First-principles data

formula	space group	case	functional	remark	result
Ba₂GeO₄	P2₁/c	hydrogen interstitial (Hᵢ)	DD-RSH-CAM	-	transition level (-/+) above E_v 5.47 eV; transition level (-/+) below E_c 2.09 eV
Au₂Mg	Cmcm	(001) surface, top layer Au2Mg, then Au2Mg	r²SCAN	-	mean of the two principal surface stresses (tension positive) 1.8 N/m
Pb₀.₂₅₅Sr₀.₇₄₅S	Fm-3m	disordered solid solution	r2SCAN+rVV10	-	⟨d_NN(Pb–S)⟩ 3.01 Å; ⟨d_NN(Sr–S)⟩ 3.00 Å
AgAuTeSe3	P21/m	F on Se's site, site 2e at 0.4 0.25 0.35	r2SCAN+rVV10 with HSE06 band edges	-	donor level (0/+) above E_v 0.07 eV; donor level (0/+) below E_c 0.15 eV
TaTiCrO₆	P4₂nm	(100) surface, top layer 3 O, then CrTiTa	r2SCAN+U	-	surface energy 1.35 J/m2
BeTe	F-43m	interstitial Be	DD-RSH-CAM	-	double donor level (+/2+) above E_v 1.38 eV; double donor level (+/2+) below E_c 1.56 eV; donor level (0/+) above E_v 1.92 eV; donor level (0/+) below E_c 1.02 eV; transition level (2-/0) above E_v 2.11 eV; transition level (2-/0) below E_c 0.83 eV
Zr₅HfN₃	Cmmm	(110) surface, top layer Zr, then Zr, N, Zr and Zr	r²SCAN	-	workfunction 3.75 eV
CaO₂	Pna2₁	(100) surface, top layer O, then Ca, from the bulk band edges	HSE06	-	electron affinity χ 0.13 eV
stannite-type SnHgCu₂Te₄	-	fluorine substituting for tellurium (F_Te), in the growth that favours it most	r2SCAN+rVV10 with HSE06 band edges	further charges may be stable	midgap formation energy 1.64 eV
AlCuSeS	Cc	(110) surface, top layer Cu, then Se, from the bulk band edges	HSE06	-	electron affinity χ 3.20 eV
CdS	P6₃mc	yttrium substituting for cadmium (Y_Cd), site 2b at 1/3 2/3 0.17	DD-RSH-CAM	-	donor level (0/+) above E_v 2.72 eV; donor level (0/+) below E_c 0.03 eV
CaHBr	P4/nmm	-	r2SCAN+rVV10	-	strain ε of the layer when freed from the bulk -1.1 %; bulk interlayer spacing 7.87 Å; shortest interlayer contact 3.81 Å